Computed values

Compound  Symmetry  Theory  Heat of formation [eV per atom]
Li3Cl2I  I4/mmm, no. 139  LDA  -1.8
cubic Rb3Bi  Fm-3m  PBE  -0.3